{"compound": "TlHg3O2", "space_group": "Pmma", "method": "DFT (PBE)", "E_form [eV per atom]": -0.06}
{"compound": "ScYSi2O7", "space_group": "C2", "method": "DFT (PBEsol)", "E_form [eV per atom]": -3.31}
{"compound": "Au2Ni2In", "space_group": "P3m1", "method": "DFT (PBEsol)", "E_form [eV per atom]": 0.18}
{"compound": "Pb3C2Ge", "space_group": "Imm2", "method": "vdW-DF-C09", "E_form [eV per atom]": 1.18}
{"compound": "CuAl2-type CrSb2", "system": "FM", "method": "WC", "remark": "doubtful: it includes the strain energy of another functional's geometry", "E_form [eV per atom]": 0.16}
{"compound": "beta-pyrochlore CsOs2O6", "method": "TPSS", "remark": "doubtful: it includes the strain energy of another functional's geometry", "E_form [eV per atom]": -1.15}
{"compound": "TaNb3As2Sb2", "space_group": "Cm", "method": "DFT (PBEsol)", "E_form [eV per atom]": -0.42}
{"compound": "WMoN2", "space_group": "P-6m2", "method": "DFT (PBEsol)", "E_form [eV per atom]": -0.53}